orthorhombic ZnSO$_{3}$ [Pnma] by r2SCAN -> r2SCAN Boltzmann-transport lattice thermal conductivity κ$_{l}$ along the best-conducting direction at 300 K 1.95 W/(m K)
monoclinic Ir$_{2}$Mg$_{3}$P$_{2}$(100) [C2/m] by r2SCAN -> surface energy γ 0.8 J/m^2
orthorhombic LuLaO$_{3}$ by Boltzmann equation in r2SCAN -> mean relative phonon linewidth at 600 K (BTE, r2SCAN) 9.75 %
orthorhombic FeMg$_{3}$Si$_{2}$O$_{8}$ [Pmc2$_{1}$] by r2SCAN+U -> compression modulus 135 GPa; vs observed: Mg1.50Fe0.50SiO4 (alloy, wadsleyite, Imma): bulk modulus 173 GPa (298 K)
orthorhombic Al$_{4}$PbO$_{7}$ [Pmn2$_{1}$] by r2SCAN -> magnetization M 0.0 Bohr magnetons per atom
Sr2GaGeN [P21/m] by r2SCAN -> magnetization M 0.0 Bohr magnetons per atom
orthorhombic Cu$_{3}$SiO$_{4}$ [Cccm] by r2SCAN+U -> volume 13 Å³/atom
Cs2Te2 [Pbam] by Boltzmann equation in r2SCAN -> mean relative phonon linewidth at 300 K (BTE, r2SCAN) 4.97 %
BeGeAs2 [I-42d] by Boltzmann equation in r2SCAN -> fractional contribution of intermode tunnelling to κ$_{ph}$ at T = 300 K from the phonon Boltzmann equation in r2SCAN 0.30 %, r2SCAN Boltzmann-transport lattice thermal conductivity anisotropy (highest/lowest direction) at 300 K 1.02, lattice thermal conductivity along the least conductive direction at 300 K (BTE, r2SCAN) 45.32 W/(m K), mean relative phonon linewidth at 300 K (BTE, r2SCAN) 0.24 %, lattice thermal conductivity (κ$_{xx}$ + κ$_{yy}$ + κ$_{zz}$)/3 at 300 K in r2SCAN 46.1 W/(m K)
orthorhombic Zn$_{2}$CuF$_{5}$ [Cmcm] by r2SCAN0 -> magnetization M 0.0 Bohr magnetons per atom
hexagonal GdO$_{3}$H$_{3}$ [P6$_{3}$/m] by HSE06 -> computed direct band gap 5.45 eV
famatinite-type Cu$_{3}$AsSe$_{4}$ by anisotropic Eliashberg theory in r2SCAN -> superconducting transition temperature from anisotropic Eliashberg theory in r2SCAN, including any correction for spin-orbit coupling 0.0 K
trigonal BaGeTeO$_{6}$ [P312] by HSE06 -> magnetization M 0.0 Bohr magnetons per atom
tetragonal CuTiSiAs [P4/nmm], gap: HSE06, wavelength: 365, period: 100, width: 30, height: 150 by Meep, on PBEsol -> WGP extinction ratio at 365 nm 37.0 dB, pass-axis transmittance of the wire grid at 365 nm 64 %
Sr4Hf3TiO12 [P-1], temperature: 300, grain: 20, mass of: Ti, mass: 178.5 by Boltzmann equation in r2SCAN, with Ti's mass set to 178.5 -> wave-like tunneling fraction of the lattice thermal conductivity at 300 K from the Boltzmann transport equation in r2SCAN with the mass of one element altered 27.43 %, Γ$_{4ph}$/Γ$_{total}$ of heat-carrying phonons at 300 K (r2SCAN, BTE, mass of one element changed) 16.3 %, κ-weighted median phonon MFP at 300 K with mass substitution on one element (Boltzmann transport, r2SCAN meta-GGA) 3.6 nm, lattice thermal conductivity along the a axis at 300 K from the Boltzmann transport equation in r2SCAN with the atomic mass of one element changed 2.69 W/(m K), r2SCAN lattice thermal conductivity κ$_{lat}$ in the b direction at 300 K from the Boltzmann transport equation with one element's mass altered 2.84 W/(m K), c-axis lattice thermal conductivity at 300 K from the Boltzmann transport equation in r2SCAN with the atomic mass of one element altered 2.69 W/(m K)
hexagonal MnTaGe [P$\bar{6}$2m] by r2SCAN -> elastic shear modulus 94 GPa, E 236 GPa